According to DFT (r2SCAN), tungsten substituted on a Ti site at the CSL interface between C54-type TiSi₂(001) and Si-terminated 3C-SiC(111) (substituting on the most open Ti site, one solute atom per 0.59 nm², matched at 3:7 surface cells, rotated by 10.7°, SiC strained by 1.6% and 1%, with a the shortest axis and c the longest) (remark: not checked against measurements; an idealized interface, with no sites tried inside the SiC) has a segregation energy from a substitutional site in bulk TiSi2 (negative if bound) of 0.52 eV.
According to PBEsol at r2SCAN's lattice, the lithium–silicon complex (Li_Ga–Si_Ga) in beta-Ga₂O₃ in C2/m (charge 0, at a 4-fold site of Ga, C1 symmetry, local vibrational mode: the 3rd highest of 3, mainly a stretch of O-Si) (remark: its lab check passed, but had no case like this; may lie within the host's longitudinal optical band) has a harmonic wavenumber of 818 cm-1.
According to HSE06 on r2SCAN+rVV10 geometries, P21/c HfO₂ with 6.25% of the cations replaced by Sr and 12.5% by Nb (stress-free, one quasi-random Hf26Nb4Sr2O64 cell) (remark: not checked against measurements) has an energy relative to the polar Pca21 phase of -78.0 meV per formula unit.
At the rev-vdW-DF2 level, the band of the rock of CH3 bonded to N (the 2nd highest in wavenumber of 3 such; one mode per cell) at the reacting site before the step NMe2* + H* → HNMe2 (earlier: HNMe2 dissociates at a bond to H) on uncovered (111) face of iridium (1.0 nm² cell) (remark: not checked against measurements) shows an infrared intensity (per cell, field normal to the surface) of 0.0 km/mol.
At the hybrid DFT (HSE06) level, a Si dangling bond (backed by two Si and one Ge, a centre of the Pb family) near the interface of SiO₂ on pseudomorphic Si₀.₅Ge₀.₅(001) with the in-plane lattice constant of Si (0.9 Å into the Si0.5Ge0.5 from interface 1, total charge 0, reaction: Si-F + H2O → Si-OH + HF) (remark: one path at one site in one model; not checked against measurements) shows an energy of the transition state relative to the neutral passivated site alone and H2O in the gas of 1.08 eV and an energy of the final state relative to the neutral passivated site alone and H2O in the gas of 0.11 eV.
At the DFT (PBEsol) level, the band of the antisymmetric Al-O stretch of OH bonded to two Al (one mode per cell) at the reacting site after the step Ru(chd)(CO)3 → Ru(chd)(CO)2* + CO (chd = 1,3-cyclohexadiene) on hydroxylated α-Al₂O₃(0001) slab bearing 15.3 bridging OH per square nanometer of surface (1.4 nm² cell) (remark: the product may have lower forms) shows a mean length of the stretching bonds of 1.886 Å.
According to DFT (r2SCAN), GaP (F-43m) with Sn on 3.12% of the Ga sites (7.7×10²⁰ cm⁻³) (periodic array of neutral dopants, at the undoped r2SCAN lattice) (remark: not checked against measurements; rough, as the carriers share unlike valleys) has a mean linear lattice strain if the cell were freed of 0.242 %, a linear lattice strain per dopant density of 3.14 Å³ and a computed change in the band gap from the dopants' lattice strain alone of 0.012 eV.
At the transition-state theory on RPBE with PBEsol's prefactor level, Cu/Pd(111) (single adatom, B step, triangular microfacet) (remark: the same calculation in r2SCAN+rVV10 missed its lab check on barriers; the slab's magnetism may be an artefact; the prefactor is assumed, and may be tenfold off) shows a rate per path of descending the step by exchange (25 °C) of 1.7e+07 s⁻¹, a rate per path of descending the step by exchange (100 °C) of 1.8e+08 s⁻¹, a rate per path of descending the step by exchange (250 °C) of 2.7e+09 s⁻¹ and a rate per path of descending the step by exchange (400 °C) of 1.2e+10 s⁻¹.